{"formula": "KBiTi2O6", "sg": "P4mm", "xc": "GGA-PBEsol", "ΔE_f [eV/atom]": -2.5}
{"formula": "Hf2CSe", "sg": "R-3m", "xc": "GGA-PBEsol", "C13 [GPa]": 101.3, "C33 [GPa]": 301.1, "C44 [GPa]": 105.0, "directionally averaged bare plasma frequency [eV]": 2.741, "ω_p (basal plane) [eV]": 3.257, "bulk resistivity × MFP, basal plane [10⁻¹⁶ Ω m²]": 22.18}
{"formula": "Y2C electride", "sg": "R-3m", "case": "+1.6% biaxial strain in the (0001) plane, other dimensions held", "xc": "PET-OMAD-S (machine-learned potential)", "lowest zone-center optical phonon frequency (negative if imaginary) [1/cm]": 126.3}
{"formula": "CaAg2La", "sg": "Immm", "xc": "HSE", "mean atomic volume [Å³ per atom]": 27}
{"formula": "SnPtO4", "sg": "P2/m", "xc": "DD-r2SCANH", "calculated lowest direct bandgap [eV]": 1.685}
{"formula": "Sn2Mo2CGe3", "sg": "Pmm2", "xc": "PET-OMat-S (machine-learned potential)", "remark": "without LO-TO splitting", "highest phonon wavenumber at q = 0 (without LO–TO splitting) [1/cm]": 611}
{"formula": "NaRhTe2", "sg": "P-3m1", "xc": "r²SCAN", "density [g/cm^3]": 6.299, "⟨d_NN⟩ [angstrom]": 2.822, "a-axis lattice constant [angstrom]": 4.064, "c [angstrom]": 7.022, "mean Na-site bond distance (CN = 14) [angstrom]": 3.620}
{"formula": "La2CuSi", "sg": "Amm2", "xc": "PBEsol+D3(BJ)", "average DOS within approximately ±0.2 eV of the Fermi level [states/eV per atom]": 0.873, "average electron speed at the Fermi level [10⁵ m/s]": 2.711}
{"formula": "ordered Cd0.8Hg0.2Se0.2Te0.8", "sg": "I-4", "case": "-1.2% uniaxial strain along [110]", "xc": "TM", "calculated E_gap [eV]": 0.5}
{"formula": "TaMoN", "sg": "P4/nmm", "xc": "vdW-DF2", "average DOS within approximately ±0.2 eV of the Fermi level [states/eV per atom]": 0.298}
{"formula": "Sr4PbSe5", "sg": "I4/m", "xc": "r²SCAN", "remark": "doubtful: two programs disagree under PBEsol", "electron effective mass [mₑ]": 0.26}
{"formula": "GaAl2As3", "sg": "I-4m2", "xc": "DFT-LDA", "mean atomic volume [Å³ per atom]": 22}
{"formula": "TlMgBiBr6", "sg": "P312", "xc": "r²SCAN", "mean atomic volume [Å³ per atom]": 36}
{"formula": "Ta5Ru3", "sg": "Cmmm", "xc": "PET-OMat-S (machine-learned potential)", "polycrystalline shear modulus in the Voigt-Reuss-Hill approximation [GPa]": 90.79, "VRH Young's modulus [GPa]": 241.0, "ν_H": 0.327, "polycrystalline longitudinal sound velocity [km s⁻¹]": 4.812, "shear sound speed (polycrystalline) [km s⁻¹]": 2.439, "Debye temperature from elastic wave velocities [K]": 320.2}
{"formula": "V6RuMo", "sg": "P4/mmm", "xc": "PET-OMAD-S (machine-learned potential)", "polycrystalline shear modulus in the Voigt-Reuss-Hill approximation [GPa]": 54.09, "VRH Young's modulus [GPa]": 149.2, "C11 [GPa]": 275.3, "C12 [GPa]": 199.9, "C13 [GPa]": 144.8, "C33 [GPa]": 328.5}
{"formula": "L21 MnCo2Al", "case": "-1.2% biaxial strain in the (111) plane", "xc": "GGA-PBEsol", "mean atomic volume [Å³ per atom]": 11}